Simulation summary

diamond (carbon), Be_C-O_C associate, charge 0, atom: C with 3 C at 1.51 to 1.52 Å and 1 Be at 1.63 Å, 1.6 Å from the defect by r2SCAN ΔSCF (remark: such values missed their lab check; one k-point can split like atoms by about 0.3 eV) → EB(C 1s) − EB(C 1s, perfect crystal) -2.56 eV, initial-state C 1s binding-energy shift with respect to the pristine crystal -2.69 eV, final-state term of the C 1s CLS (referenced to the defect-free bulk) 0.13 eV
4H-SiC with SiO₂ films on its polar faces, C atom (bonded to 1 N at 1.47 Å and 3 Si at 1.87 to 1.90 Å; bonded to the added N; 0.7 Å into the 4H-SiC from the interface at the C face (000-1) of 4H-SiC) at a C dangling bond (backed by three Si) with added NH2 (charge 0; 0.6 Å into the amorphous SiO2 from the interface at the C face (000-1) of 4H-SiC) in a stack by HSE06 ΔSCF (remark: atoms' shifts narrowly missed their lab check; one small model of the interface) → shift in the carbon 1s core-electron binding energy from its mean inside the pristine 4H-SiC 0.97 eV
α-cristobalite SiO₂(101) surface with 4.9 single silanol groups per nm², C atom (in C10H25HfN2O; bonded to 3 H and N; C-N 1.45 Å) of the adsorbed product of the step O-Hf(NEtMe)3* + tBuOH → O-Hf(NEtMe)2(OtBu)* + HNEtMe (earlier: Hf(NEtMe)4 binds at O-H and loses NEtMe as HNEtMe), adsorbed at a surface density of 0.61 × 10¹⁴ per cm² by PBEsol ΔSCF on r2SCAN+rVV10 geometries (remark: not checked against measurements; the product may have lower forms) → C 1s CLS referenced to C bonded to 3 H and N in free Hf(NMeEt)4, average of 4 like atoms 0.13 eV
hydroxyl-terminated alpha-Al₂O₃(0001) with 5.1 terminal and 5.1 bridging OH groups per square nanometer, C atom (in C9H17N2Zr; bonded to H, 2 C and Zr; one of 5 alike) of the adsorbed product of the step O-H* + ZrCp(NMe2)3 → O-Zr(C5H5)(NMe2)2* + HNMe2, adsorbed at a surface density of 0.73 × 10¹⁴ per cm² by HSE06 ΔSCF on r2SCAN+rVV10 geometries (remark: not checked against measurements; the product may have lower forms) → shift in C 1s binding energy relative to the C with H, 2 C and Zr neighbours in gaseous ZrCp(NMe2)3 0.80 eV